Simulation summary

Formula; Space group; System; Theory; Remark; Result
Co2Pt3Zn; P4/mmm; -; r²SCAN with spin–orbit coupling; -; "magnetic anisotropy constant K 2.06 MJ/m³; magnetic anisotropy energy (MAE) 0.53 meV per magnetic atom; magnetic anisotropy field H_K 7.5 T; magnetic hardness parameter 2.32; theoretical maximum energy product 96 kJ/m³"
Ag1 Cl1 Hg1; #31; -; r²SCAN+rVV10; -; "electric field gradient (EFG) V_zz at silver nuclei -1.46 ×10²¹ V/m²; electric field gradient (EFG) V_zz at mercury nuclei -13.3 ×10²¹ V/m²; Hg quadrupolar asymmetry parameter η_Q 0.43; absolute value of eQV_zz/h at the mercury nucleus 124 MHz; maximum mercury nuclear quadrupole resonance (NQR) frequency 63.9 MHz"
a-Nb2O5; -; Ni_i defect, averaged over sites; r2SCAN meta-GGA; "the same calculation in HSE06 failed its lab check; a learned potential made the glass"; (4+/3+) level relative to the valence band maximum 0.44 eV
Ir1 La2 Mg4 Ni1; #38; -; r2SCAN meta-GGA; -; "electric field gradient (EFG) V_zz at iridium nuclei -28.2 ×10²¹ V/m²; Ir quadrupolar asymmetry parameter η_Q 0.97"
Fe1 V8; #139; -; r²SCAN with spin–orbit coupling; -; "iron orbital moment m_orb for S ∥ c 0.030 μB; orbital moment of Fe for a-axis magnetisation 0.032 μB"
MnFeRhSi; F-43m; -; r²SCAN with spin–orbit coupling; -; "Mn orbital moment for magnetization along [1 −1 1] 0.019 μB; Fe orbital moment for magnetization along [1 −1 1] 0.011 μB; Mn orbital moment for magnetization along [110] 0.021 μB; Fe orbital moment for magnetization along [110] 0.016 μB"
Au1 Bi1 Sn1 Te3; #11; recoil-free γ-ray resonance absorption by gold-197; r²SCAN+rVV10; -; "ΔE_Q(Au) -1.06 mm/s; electric field gradient (EFG) V_zz at gold nuclei -9.29 ×10²¹ V/m²; Au quadrupolar asymmetry parameter η_Q 0.69"
cubic CoSi(110)/cubic C(110); -; -; r²SCAN+rVV10; this method failed a lab check: work of separation; work of separation per unit area 3.33 J/m²
Ag3(CO3)2; P-1; -; r²SCAN+rVV10; -; "conduction-band effective mass along the [110] axis 4.6 mₑ; m_e* (3° from c*) 24 mₑ"
Co2 Sn1 Ti2; #166; -; r2SCAN meta-GGA; -; mean spins by Hirshfeld partitioning (Co) 1.28 μB
Ir2 Mg1 Zn6; #166; -; r2SCAN meta-GGA; -; "electric field gradient (EFG) V_zz at iridium nuclei -8.03 ×10²¹ V/m²; Ir quadrupolar asymmetry parameter η_Q 0.00"
Au4 Mg5 Zn4; #87; -; r2SCAN meta-GGA; -; "electric field gradient (EFG) V_zz at gold nuclei 10.4 ×10²¹ V/m²; Au quadrupolar asymmetry parameter η_Q 0.42; absolute value of eQV_zz/h at the gold nucleus 137 MHz; maximum gold nuclear quadrupole resonance (NQR) frequency 70.6 MHz"